Computed values

Task: estimate the PET-OMAD-S (machine-learned potential) result for CdHgSSe (No. 156).
Answer: stiffness matrix element C44 12.36 GPa and Poisson's ratio from the Hill-averaged bulk and shear moduli 0.378